Computed values

DFT (PBEsol) gives Ga₄PdPtSc₂(010) (Amm2, No. 38) (film thickness 4.2 Å) a work function of 4.32 eV.
HISS gives WMo2Cr (P4/mmm) a density of states within about 0.4 eV of the Fermi level of 0.357 states/eV per atom.
HSE06 hybrid DFT predicts that the (010) surface of Ga2NP (Cm) (3.5 Å film) has a calculated smallest direct gap of 3.474 eV.
DFT-LDA predicts that a Ti substitutional on As in a sheet of InAsS₃ (1-in-4 replacement) (remark: doubtful: it includes the strain energy of another functional's geometry) has a substitution energy of -2.65 eV.
HSE06 hybrid DFT gives a Sb substitutional on Se in SnCd₂Se₄ (I4̄2m, No. 121) (1-in-20 replacement) a calculated widest gap near the Fermi level of 1.188 eV, a calculated gap between filled and empty levels of 1.188 eV, a net spin moment of the cell of 1 μB and a largest spin moment on one atom of 0.404 μB.
HSE06 hybrid DFT predicts that Al₂AuSc₃ (P4/mmm, No. 123) (remark: doubtful: it includes the strain energy of another functional's geometry) has an energy of formation of -0.61 eV per atom.
DFT (PBEsol) gives a neutral Ir vacancy (site 3 of 3) in Y2Ir4Ge3Si (P-4m2) (30-atom cell) a density of states within about 0.4 eV of the Fermi level of 0.433 states/eV per atom.
DFT (PBEsol) gives Bi₂AuAgSr₂ (P4̄m2, No. 115) a volume of 29.4 Å³ per atom.
HISS gives SnNaF₂Cl (P2₁/m, No. 11) a calculated band gap of 4.89 eV.
r2SCAN meta-GGA predicts that In₃Au (Pmmn, No. 59) has an energy of formation of -0.15 eV per atom.
MACE-MPA-0 (machine-learned potential) gives Rh₄Ir₅CoLa₂ (Immm, No. 71) a volume of 17.6 Å³ per atom.
PET-OMAD-S (machine-learned potential) predicts that Hg₄SiGe₃S₄ (Cm, No. 8) has a bulk modulus of 25 GPa.